Calculations on interfacial F in the Rh(111)/N-TiN(111) coincidence interface (N-terminated TiN) (solute at an Rh site, 1.2 Å from the interface plane, 1.00 nm² of interface per solute atom, matching 16:13 surface unit cells, rotated 13.9°, TiN at -0.4% and -0.4% strain) with r2SCAN (remark: not checked against measurements; an idealized interface, with no sites tried inside the TiN; a lower, rearranged form isn't counted) yield a solute segregation energy, referenced to a substitutional site in bulk Rh (negative values favour segregation) of -1.72 eV.

With RPBE, we obtain for Zn at the Σ5 (310)[001] symmetric tilt grain boundary in fcc Rh (one solute atom per 0.91 nm²) (remark: the same calculation in r2SCAN missed its lab check) a ΔE_seg for the most stable segregation site, bulk Rh substitutional reference (negative = attractive) of -0.14 eV.

Calculations on Cl at the Rh(111)/α-quartz SiO2(0001) coincidence interface with O-terminated SiO2 (minimum-energy interstitial site, 1 solute atom/0.81 nm², supercell matching 13:4 surface cells, rotation θ = 13.9°, ε(SiO2) = -1.5%, -1.5%) with r2SCAN (remark: not checked against measurements; an idealized interface, with no sites tried inside the SiO2; a lower, rearranged form isn't counted) yield a solute segregation energy, referenced to a substitutional site in bulk Rh (negative values favour segregation) of -2.44 eV.

With PBEsol, we obtain for Al at the Rh(111)/bcc Ta(110) coincidence interface (one solute per 0.75 nm² of interface, lattice-matched at 6:5 surface cells with a 19.5° twist, mismatch strain of -0.4% and -2.4% taken up by Ta) (remark: not checked against measurements; an idealized interface, with no sites tried inside the Ta) a ΔE_seg for the most stable segregation site, bulk Rh substitutional reference (negative = attractive) of -0.08 eV.

With r2SCAN, we obtain for P at the coherent Rh(111)/Ru(0001) interface (lowest-energy interstitial site, 1 solute atom per 0.75 nm², 1:1 surface-cell match, 0° rotation, Ru strains of -0.6% and -0.6%) (remark: not checked against measurements; an idealized interface, with no sites tried inside the Ru) a solute segregation energy, referenced to a substitutional site in bulk Rh (negative values favour segregation) of 0.92 eV.

With r2SCAN, we obtain for P at the metal/ceramic-type coincidence boundary joining Rh(111) to the Si-terminated (111) face of 3C-SiC (solute at an Rh site, 1.0 Å from the interface plane, 0.75 nm² of interface per solute atom, matching 4:3 surface unit cells, rotated 30°, SiC at 0.7% and 0.7% strain) (remark: not checked against measurements; an idealized interface, with no sites tried inside the SiC) a solute segregation energy, referenced to a substitutional site in bulk Rh (negative values favour segregation) of -0.68 eV.

Calculations on Co at the Rh/TaN coincidence phase boundary, (111) plane of Rh against the Ta-terminated (0001) plane of WC-type TaN (solute at an Rh site, 1.3 Å from the interface plane, 1.00 nm² of interface per solute atom, matching 16:13 surface unit cells, rotated 13.9°, TaN at 1.5% and 1.5% strain) with r2SCAN (remark: not checked against measurements; an idealized interface, with no sites tried inside the TaN) yield a solute segregation energy, referenced to a substitutional site in bulk Rh (negative values favour segregation) of 0.06 eV.

Calculations on Ni at the Rh(111)/α-Al2O3(0001) coincidence interface with Al-terminated α-Al2O3 (solute coverage 1 atom per 0.75 nm², 3:1 coincidence cell, 30° rotation, Al2O3 strained -2.2% and -2.2%) with PBEsol (remark: not checked against measurements; an idealized interface, with no sites tried inside the Al2O3; the cell's two interfaces act on each other across the thin layer) yield a ΔE_seg for the most stable segregation site, bulk Rh substitutional reference (negative = attractive) of -0.17 eV.